DFT (r2SCAN) predicts that the (010) surface of Zn5Ga12O2N14 (space group Pnnm) (remark: may be polar) has a surface energy σ of 1.14 J/m^2.
r2SCAN+U gives V2SiO4 (space group Pnma, orthorhombic) a ΔHf of -2.58 eV atom⁻¹.
r2SCAN+rVV10 gives Ga7Hf16N16Cl16 (space group P-3) a ρ_calc of 6.80 g/cm³, an E_coh per atom of 5.95 eV atom⁻¹ and a density of states at the Fermi level of 0.107 per eV per atom.
DFT (r2SCAN) predicts that C54 TiSi2 (space group Fddd, orthorhombic) has an intrinsic resistivity at 300 K of 11.1 μΩ-cm. In the lab, it shows a resistivity of 18 μΩ cm (298 K).
DFT (r2SCAN) predicts that Tc7Ir (space group P-6m2, hexagonal) has a magnetization M of 0.00 μB per atom.
DFT (r2SCAN) predicts that double perovskite Ba2ScTaO6 (space group Fm-3m) has a ρ_calc of 7.09 g/cm³, an energy relative to competing phases of -103 meV atom⁻¹ and an E_coh per atom of 6.81 eV atom⁻¹.
DFT-PBEsol predicts that LiNb2Zn (space group P4/nmm, tetragonal) has a ΔHf of 0.01 eV atom⁻¹.
Boltzmann equation in r2SCAN+rVV10 predicts that ordered Hg0.25Cd0.75Se (space group P-43m, cubic) (temperature: 300) has a BTE-calculated mean phonon thermal conductivity κph at 300 K using the r²SCAN functional of 1.15 W m⁻¹ K⁻¹, a smallest principal value of the lattice thermal conductivity tensor at 300 K from the Boltzmann transport equation with r²SCAN of 1.15 W m⁻¹ K⁻¹, a r2SCAN Boltzmann-transport lattice thermal conductivity anisotropy (highest/lowest direction) at 300 K of 1.00, a r2SCAN+vdW average phonon linewidth-to-frequency ratio at 300 K of 3.4 % and a proportion of κL due to wave-like phonon tunnelling at 300 K (Boltzmann equation, r2SCAN) of 9.14 %.
r2SCAN+rVV10 predicts that RuIr3In4 (space group Im-3m, cubic) has a ρ_calc of 14.36 g/cm³, an energy relative to competing phases of 56 meV atom⁻¹, an E_coh per atom of 5.16 eV atom⁻¹ and a density of states at the Fermi level of 0.22 per eV per atom.
strained cells' stresses (r2SCAN+rVV10) gives pyrite-type MgTe2 (space group Pa-3) (temperature: 600, bands: hse06, carriers: electrons, doping: 19) a longitudinal modulus CL as entered in AMSET of 79 GPa.
DFT (r2SCAN) predicts that the (231) Al4SiTe4 surface (space group I-4, tetragonal) (remark: perhaps lowered by a distortion) has a surface energy σ of 0.54 J/m^2.
r2SCAN+U predicts that Ti4V2O11 (space group P-1, triclinic) (temperature: 300) (remark: without scattering by spins) has a maximum directional κL at 300 K from the r2SCAN+U phonon Boltzmann transport equation of 5.06 W m⁻¹ K⁻¹, an orientation-averaged κph at 300 K with all elements monoisotopic (Boltzmann transport, r2SCAN with a Hubbard U correction) of 4.34 W m⁻¹ K⁻¹, a lattice thermal conductivity along the a axis at 300 K from the Boltzmann transport equation with r2SCAN+U of 4.54 W m⁻¹ K⁻¹, a b-axis κL at 300 K from the phonon BTE with r2SCAN+U of 4.16 W m⁻¹ K⁻¹ and a r²SCAN+U Boltzmann transport lattice thermal conductivity κ_lat along [001] at 300 K of 3.93 W m⁻¹ K⁻¹.